First-principles data

Ni₇Zn₃ (C2/m, No. 12) (magnetic moments reversed on every other (010) plane) was studied in optB86b-vdW (remark: doubtful: it includes the strain energy of another functional's geometry), where its ΔE relative to the ferromagnetic (FM) start equals 3.33 meV per Ni atom. Within SOGGA, Ba₂CaRuSe₆ (I4/m, No. 87) (-1.2% equibiaxial strain in (001)) is found to have a total magnetic moment per atom of 0.0 Bohr magnetons per atom. Within r²SCAN, Nb2TaV2Al (C2/m) (+1.5% shear strain between [001] and [010]) is found to have a near-Fermi-level density of states (DOS, window half-width ≈ 0.2 eV) of 0.920 states/eV per atom, a ΔE vs. the undeformed cell of 0.798 meV/atom and a shear stress τ of 1.059 GPa. Within HSE, Bi₂Se₃O₁₀ (C2/c, No. 15) (remark: doubtful: it includes the strain energy of another functional's geometry) is found to have a formation energy from the elements of -0.9 eV atom⁻¹. Within EAM (force field), Ta3W2Mo3 (Imm2) (+1% biaxial strain in the (010) plane) is found to have an average volume per atom of 17 Å³ per atom. Within EAM (force field), Cu₆CoNi (P6̄m2, No. 187) is found to have an average volume per atom of 12 Å³ per atom. Within SevenNet-0 (machine-learned potential), Lu₃ScO₆ (R3̄, No. 148) is found to have a min. optical phonon freq. at Γ (imag. as negative) of 81.61 cm⁻¹. Within TASK, Sc2ZrPd (P4/mmm) is found to have a near-Fermi-level density of states (DOS, window half-width ≈ 0.2 eV) of 0.996 states/eV per atom and an average band velocity magnitude at E_F of 3.305 10⁵ m/s. Within MGGAC, ordered FeS₀.₂₅Te₀.₇₅ (P4mm, No. 99) is found to have a near-Fermi-level density of states (DOS, window half-width ≈ 0.2 eV) of 0.726 states/eV per atom, a spin polarization P close to the Fermi level of -0.25 % and a largest atomic spin magnetic moment of 2.751 Bohr magnetons. Within HSE, NbZrSTe₃ (P3m1, No. 156) (in the NbPtSTe₃ lattice) is found to have a calculated band gap of 0.0 eV. Within GGA-PBEsol, Cr7Ga3 (C2/m) (+4.5% uniaxial strain along [010]) (remark: doubtful) is found to have a longest Cr–neighbour distance in the first coordination sphere of 3.060 Å and a mean ε_trans of -1.030 %. Within GGA-PBEsol, ZnBH5 (C2/c) (remark: doubtful) is found to have a directional harmonic mean hole mass ⟨1/m_h*⟩⁻¹ of 0.969 m_0. Within MACE-MPA-0 (machine-learned potential), MgTiAg₄ (Cmmm, No. 65) is found to have an average volume per atom of 18 Å³ per atom. WNi₂Si₃ (R3m, No. 160) was studied in r²SCAN, where its average volume per atom equals 14 Å³ per atom. Within PET-OMat-S (machine-learned potential), Cs₂NiBrCl₅ (I4mm, No. 107) is found to have a c44 of 3.64 GPa, a Voigt-Reuss-Hill Poisson ratio ν_VRH of 0.336, a longitudinal sound speed in the polycrystalline material of 2.246 km/s, an aggregate shear-wave velocity V_S of 1.117 km/s and a θ_D from elastic constants of 117.2 K. Within r²SCAN, SrTaNO2 (Ima2) (-1.5% biaxial strain in the (001) plane) is found to have an average volume per atom of 13 Å³ per atom. Fe₃TlGe₂ (P6/mmm, No. 191) was studied in PET-OMat-S (machine-learned potential) (remark: not the ground state), where its c44 equals 59.56 GPa, its Voigt-Reuss-Hill Poisson ratio ν_VRH equals 0.234, its longitudinal sound speed in the polycrystalline material equals 4.752 km/s, its aggregate shear-wave velocity V_S equals 2.801 km/s and its θ_D from elastic constants equals 368.3 K. MnCo₂Mg₃ (P4/mmm, No. 123) was studied in HISS (remark: doubtful: it relaxed to a cell whose proportions differ from the given one's by over 8%), where its calculated band gap equals 0.0 eV. Within r²SCAN, Ta₁₂RhAuSb₂ (Pmm2, No. 25) is found to have a cell length a of 5.226 Å, a length of lattice vector b of 5.228 Å, a c-axis lattice parameter of 10.45 Å, a volumetric mass density of 15.79 g cm⁻³, a ⟨d_NN⟩ of 2.663 Å and a minimum first-shell coordination distance d_min of Ta of 2.500 Å. Al4CO4 (Cmc21) was studied in HSE, where its electron band mass equals 0.39 m_0. Within r²SCAN, CrTa₄NbB₆ (P2/m, No. 10) is found to have a calculated band gap of 0.0 eV. Mg₅CrNi₂O₈ (P4/mmm, No. 123) was studied in r²SCAN, where its bulk modulus B equals 181 GPa. Co₃Ag₄Cu (P2/m, No. 10) (+1.5% biaxial (001) strain at constant perpendicular cell length) was studied in GGA-PBEsol, where its ⟨d_NN⟩ equals 2.582 Å, its minimum first-shell coordination distance d_min of Co equals 2.461 Å and its longest Co–neighbour distance in the first coordination sphere equals 2.857 Å. Ba₂CdPb₇ (P4̄m2, No. 115) was studied in mBEEF, where its near-Fermi-level density of states (DOS, window half-width ≈ 0.2 eV) equals 0.479 states/eV per atom. Within CHGNet 0.3.0 (machine-learned potential), PtB₂SiO₆ (R3̄, No. 148) is found to have a c11 of 160.7 GPa, a c12 of 231.8 GPa, a c13 of 63.59 GPa, a c33 of 97.62 GPa and a c44 of -190.8 GPa. GeH₃BrClF (Pnma, No. 62) was studied in HSE06+D3(BJ), where its calculated min. direct gap equals 4.043 eV and its directional harmonic mean hole mass ⟨1/m_h*⟩⁻¹ equals 2.696 m_0. Si₂H₂Cl₄ (P2₁/c, No. 14) was studied in rVV10, where its average volume per atom equals 22 Å³ per atom. Within PET-OMat-S (machine-learned potential), RbAg₂TlSe₂ (P3̄m1, No. 164) is found to have an average volume per atom of 29 Å³ per atom. Li₂CuSbS₄ (Pc, No. 7) was studied in LAK, where its calculated band gap equals 1.4 eV. ScAgMo₂O₈ (P3̄m1, No. 164) was studied in DD-r²SCANH, where its calculated band gap equals 6.1 eV. Within SCAN+rVV10, ordered Zr₀.₅Ti₂.₅GaO (Amm2, No. 38) (remark: doubtful: it includes the strain energy of another functional's geometry) is found to have a formation energy from the elements of -1.5 eV atom⁻¹. Within DSH, C₆H₃I₃ (P2₁2₁2₁, No. 19) is found to have a calculated min. direct gap of 5.305 eV.